Simulation summary

Compound	Symmetry	Case	Functional	Remark	Mean transverse strain ε_trans [%]
indium(II) telluride-I	-	+0.8% uniaxial strain along [001]	r2SCAN	-	-0.253
U4Te3O4	I4/mmm	+3% uniaxial strain along [001]	PBEsol	-	-0.780
Co₃Fe₂	P3m1, #156	-2% uniaxial strain along [0001]	PBEsol	-	0.508
RuAgF6	R-3	-1.2% uniaxial strain along [0001]	HSE06	doubtful: the cell may not be fully relaxed	1.036
Zn₆La₂Ca	P6/mmm, #191	+0.75% uniaxial strain along [0001]	r2SCAN	-	-0.179
beta-chromium heminitride	-	+2% uniaxial strain along [1-100]	r2SCAN	-	-0.616
hexagonal SnNi₃	-	+1% uniaxial strain along [11-20]	r2SCAN	-	-0.297
Ba2ScBiN6	P4/mmm	+1.6% uniaxial strain along [110]	r2SCAN	-	-0.647
MnNb₂Zr	P4/mmm, #123	+3% uniaxial strain along [110]	r2SCAN	-	-1.326
ordered Ga₀.₇₅Al₀.₂₅Se₀.₅S₀.₅	P3m1, #156	+1.2% uniaxial strain along [1-100]	HSE06+D3	-	-0.228
ZnPd₃Sr₂Ge₄	P4̄m2, #115	-1% uniaxial strain along [001]	r2SCAN	-	0.390
87R-carborundum	-	-0.75% uniaxial strain along [1-100]	HSE06	-	0.112